1. Eu2O(OH)2 (P-3m1): r²SCAN+rVV10 exfoliation energy (E_exf) 20.5 meV Å⁻², exfoliation energy E_exf 34 meV/atom, E_exf (lower-energy stacking) 31.6 meV Å⁻², work function W of the 2D sheet 1.82 eV